First-principles data

Formula	Space group	System	Functional	Remark	E_form [eV per atom]	lab value
Pb₂BiTaO₆	I4/m	-	SevenNet-0 (machine-learned potential)	-	-1.75	-
TiMoCN	P3m1	-	DFT (PBEsol)	doubtful: it includes the strain energy of another functional's geometry	-0.65	-
ZnGa2	Fm-3m	-	PET-OMAD-S (machine-learned potential)	-	0.03	-
C15 NaPt2	Fd-3m	-	DFT (PBE)	-	-0.36	-
Y2HfTiO7	C2/m	C2/m order with 100% unlike pairs	DFT (PBE)	-	-3.46	-
Eu₂RhIn₆Pb₂	P4/mmm	-	PBE+U	-	-0.36	-
HfTiW4	F-43m	-	vdW-DF-C09	doubtful: it includes the strain energy of another functional's geometry	-0.03	-
CdO	Fm3̄m	-	revPBE+D3(BJ)	-	-1.02	formation enthalpy -61.5 kcal/mol (monteponite, 298 K)